According to SevenNet-0 (machine-learned potential), triclinic Zn2Mn2HgSTe4 (P1) has an incompressibility of 43 GPa.

At the HSE level, orthorhombic CuAu7 (Fmmm) shows an incompressibility of 145 GPa.

According to PET-OMAD-S (machine-learned potential), hexagonal Cu2Ge3 (P63/mmc) has an incompressibility of 100 GPa.

According to PET-MAD-S 1.6 (machine-learned potential), tetragonal Sn2Pd9Hf (P4/mmm) has an incompressibility of 144 GPa.